{"compound": "F diffusion along the Σ7 (321)[-111] symmetric tilt grain boundary in bcc W", "method": "RPBE", "remark": "the same calculation in r2SCAN missed its lab check", "solute segregation energy from the preferred site in bulk tungsten (negative for binding) [eV]": -2.89}